First-principles data

At the r2SCAN level, intermetallic Nb6Cr7 (R-3m) shows a V/N of 14.8 Å³ per atom.